DFT results

Task: estimate the r2SCAN0 result for O₇TaY₃ [Cmme].
Answer: theoretical smallest direct gap 4.540 eV

Task: estimate the r2SCANh result for GeO₈Si₂Ti [P1̄] (under an applied pressure of 12 GPa).
Answer: theoretical smallest direct gap 3.189 eV

Task: estimate the PW91 result for an ultrathin sheet of MoSe₄W.
Answer: theoretical smallest direct gap 1.468 eV

Q: What does HSE06@PBE give for LaO₄Ta [I4̄m2] (uniaxial strain ε = +1% along [110])?
A: The theoretical smallest direct gap is 4.766 eV.

Task: estimate the GW (G₀W₀@PBE) result for Cu₂InO₄Sc [P3̄m1].
Answer: theoretical smallest direct gap 2.217 eV

Q: What does HSE06@PBE give for an ultrathin sheet of Bi₅SbSeTe₈?
A: The theoretical smallest direct gap is 1.450 eV.

Q: What does HSE06@PBE give for AlAs₃Ga₂ [Imm2] (biaxial ε∥ = +2%, (001) plane)?
A: The theoretical smallest direct gap is 1.392 eV.

Task: estimate the GGA-PBE result for NaLiTa2O6 [R32].
Answer: theoretical smallest direct gap 3.131 eV